Simulation summary

1. rutile TiO2 (P42/mnm), Ta on Ti's site, charge 0, spin 1/2, about C2v symmetry, nucleus: Ti with 6 O at 1.86 to 2.03 Å, 2.86 Å from the atom with the most spin, the higher in isotropic coupling's size of 2 such: PBEsol on HSE06 geometries (remark: hardly checked against measurements for such a metal; the defect's images may have set the spin's place; the orbital term is left out, and may be large) axial ⁴⁷Ti hyperfine coupling b (A∥ = a + 2b) -1.57 MHz
2. magnesium oxide (MgO), (Li_{Mg} + Ti_{Mg}) complex, charge 0, spin 1/2, about Cs symmetry, nucleus: Ti with 6 O at 1.97 to 2.13 Å, part of the defect and with the most spin: r2SCAN on HSE06 geometries (remark: transition-metal guests' couplings missed their lab check; the orbital term is left out, and may be large; in a test radical the isotropic part was over 25% off the all-electron value) axial ⁴⁷Ti hyperfine coupling b (A∥ = a + 2b) 16.4 MHz